DFT results

Compound; Case; Functional; Largest displacement in the slab (as the SiF3(SiH2) comes clear) [Å]
hydrogen-terminated silicon (111) surface (one H per topmost atom) after uptake of 5.2 HF per square nanometer; recoil ejection of SiF3 from the surface, single trajectory, recoil energy 6.271 eV, whole SiF3 group kicked along the outward surface normal, 1 Si–Si bond to the surface, group's Si atom 1.13 Å below the topmost atom, 1.15 nm² cell, 0 K; r2SCAN molecular dynamics; 1.08